Q: What does r²SCAN give for the ordered Ge<sub>0.5</sub>Si<sub>0.5</sub>O<sub>2</sub>(001) surface (No. 4) (d<sub>slab</sub> = 21.4 Å)?
A: The surface energy is 1.7 J/m2.

Q: What does GGA-PBEsol give for the (010) surface of AgCuS (silver copper sulfide) (No. 63) (d<sub>slab</sub> = 6.7 Å)?
A: The surface energy is 0.4 J/m2.

Q: What does GGA-PBEsol give for the (010) surface of WNbO4 (Cmmm) (7.0 Å film)?
A: The surface energy is 1.1 J/m2.

Q: What does GGA-PBE give for the (11-20) surface of CuInO<sub>2</sub> (copper indium oxide) (No. 156) (d<sub>slab</sub> = 5.2 Å)?
A: The surface energy is 0.6 J/m2.